## bare Ru(0001) versus methylated amorphous SiO2 (a model of SiOCH), with 2.8 Si-CH3 and 1.4 OH per nm², initial uptake of RuO4 after the inhibitor butyl(dimethylamino)dimethylsilane (100 Pa; a full layer wherever it stays), precursor at 10 Pa
transition-state theory on rev-vdW-DF2//r2SCAN+rVV10 (no better than guessing on published processes) results
remark: this method missed its lab check on sticking probabilities; first steps on ideal surfaces, not a film's selectivity; one patch of a glass that a learned potential made; the limits are for a further step that takes 1 s or no time; the slab may have a lower form; this approach missed its lab check on selectivity; uptake on Ru(0001) may be too high; uptake on SiOCH may be too low
lower limit of log_10[R_uptake(Ru(0001))/R_uptake(SiOCH)] at 350 °C: 7.6
upper bound on log10 of the uptake-rate ratio, Ru(0001) to SiOCH, at 350 °C: 10.0